Computed values

Task: estimate the mBEEF result for Sb substituting for Se in NaSe in P63/mmc (1 in 16).
Answer: net spin magnetization integrated over the cell 1 Bohr magnetons and maximum local spin moment 0.271 Bohr magnetons

Task: estimate the r2SCAN result for Sb substituting for Te (4-fold site) in Sc2Te3 in P-1 (1 in 18).
Answer: substitution energy 1.87 eV

Q: What does HSE06 give for Pt substituting for Ir (6-fold site) in La3Ir7Pd2 in C2/m (1 in 21)?
A: The substitution energy is -0.82 eV.

Task: estimate the r²SCAN+rVV10 result for the (101) surface of Pt4Cu in I4/m (9.8 Å film).
Answer: surface energy 2.66 J m⁻²